Simulation summary

* Ca2CoCuN2 (Pmmm), neutral N vacancy (next to 2 Co), 24-atom cell: HSE06 (remark: doubtful) net spin magnetization integrated over the cell 0.250 μ_B, maximum spin magnetic moment on a single atom 2.017 μ_B